ωB97M-V without VV10//ωB97X-D3(BJ) predicts that gaseous LuCl (name: lutetium monochloride) (remark: not checked against measurements) has an average static electronic dipole polarizability of 15.6 Å^3.
ωB97M-V without VV10//ωB97X-D3(BJ) predicts that gaseous ZnCl(OPh) (name: chloro(phenoxo)zinc) (remark: not checked against measurements) has an average static electronic dipole polarizability of 16.5 Å^3.
ωB97M-V without VV10//ωB97X-D3(BJ) predicts that gaseous GaHEt (name: ethylhydridogallium) (remark: not checked against measurements) has an average static electronic dipole polarizability of 9.80 Å^3.
ωB97M-V without VV10//ωB97X-D3(BJ) gives gaseous Li(MeCp) (name: (methylcyclopentadienyl)lithium) (remark: not checked against measurements) an average static electronic dipole polarizability of 11.8 Å^3.
ωB97M-V without VV10//ωB97X-D3(BJ) gives gaseous W(NH2)2 (name: diamidotungsten) (remark: not checked against measurements; a ground state's spin is unsure) an average static electronic dipole polarizability of 10.6 Å^3.
ωB97M-V without VV10//ωB97X-D3(BJ) predicts that gaseous iPr (name: isopropyl radical) (remark: not checked against measurements) has an average static electronic dipole polarizability of 6.10 Å^3.
ωB97M-V without VV10//ωB97X-D3(BJ) gives gaseous MoCl3 (name: molybdenum trichloride) (remark: not checked against measurements) an average static electronic dipole polarizability of 12.4 Å^3.
ωB97M-V without VV10//ωB97X-D3(BJ) predicts that gaseous B(NMe2)2 (name: bis(dimethylamido)boron) (remark: not checked against measurements) has an average static electronic dipole polarizability of 13.6 Å^3.
ωB97M-V without VV10//ωB97X-D3(BJ) predicts that gaseous Fe(CO)4(NH3) (name: amminetetracarbonyliron) (remark: not checked against measurements) has an average static electronic dipole polarizability of 15.3 Å^3.
ωB97M-V without VV10//ωB97X-D3(BJ) gives gaseous IrF2(NH2) (name: amidodifluoroiridium) (remark: not checked against measurements) an average static electronic dipole polarizability of 7.08 Å^3.
ωB97M-V without VV10//ωB97X-D3(BJ) predicts that gaseous SiCl3(dmae) (name: trichloro(2-dimethylaminoethoxy)silane) (remark: not checked against measurements) has an average static electronic dipole polarizability of 18.6 Å^3.
ωB97M-V without VV10//ωB97X-D3(BJ) predicts that gaseous SiMe2I2 (name: diiododimethylsilane) (remark: not checked against measurements) has an average static electronic dipole polarizability of 18.0 Å^3.